Computed values

r²SCAN+rVV10 predicts that the reaction O-H* + MoF6 → O-MoF5* + HF on Cu native-oxide surrogate, Cu2O(100) with 5.6 bridging OH per square nanometer (slab cell with a surface area of 1.43 nm²) has an atoms-in-molecules (AIM) charge of the reacting O atom at the transition state of -1.17 e, an atoms-in-molecules (AIM) charge of the reacting H atom at the transition state of 0.68 e, an atoms-in-molecules (AIM) charge of the reacting Mo atom at the transition state of 2.83 e and an atoms-in-molecules (AIM) charge of the reacting F atom at the transition state of -0.74 e. r²SCAN+rVV10 predicts that the reaction O-AlEt2* + NH3 → O-AlEt(NH2)* + C2H6 (co-reactant's ligand exchange; following O-H* + AlEt3 → O-AlEt2* + C2H6; the grafted Al is bonded to one O and one OH of the surface) on hydroxylated α-cristobalite SiO2(101) with 4.9 single silanols per nm² (lateral cell area of 1.63 nm²) has a Bader partial charge of the reacting oxygen atom at the transition state of -1.53 e, a Bader partial charge of the reacting aluminum atom at the transition state of 2.48 e, a Bader partial charge of the reacting carbon atom at the transition state of -0.62 e and a Bader partial charge of the reacting nitrogen atom at the transition state of -1.32 e.